DFT results

Crystal; Space group; Case; Functional; Calculated energy band gap [eV]
C10H12N2; Cc, #9; under an applied pressure of 1.5 GPa; evGW@r²SCAN; 5.34